Simulation summary

When the hafnium–hafnium complex (Hf_Si–Hf_Si) in beta-silicon nitride in P63/m (charge 0, atom: N with 1 Si at 1.67 Å and 2 Hf at 1.98 Å, 2.0 Å from the defect) is calculated with r²SCAN ΔSCF (remark: such values missed their lab check), the N 1s core-level shift relative to the same site in the perfect crystal is -1.24 eV, the ΔEB(N 1s) relative to the perfect-crystal N site average is -1.14 eV, the initial-state contribution to the N 1s core-level shift relative to the same site in the perfect crystal is -0.78 eV and the screening contribution to the N 1s binding-energy shift with respect to the corresponding site in the pristine crystal is -0.46 eV.

We ran r²SCAN+rVV10 on a single Hf adatom at a B step (with a triangular microfacet) of Au(111) (remark: this method missed its lab check on barriers; it may sink or react before it hops) and found that its activation energy for adatom hopping on the upper terrace is 0.088 eV.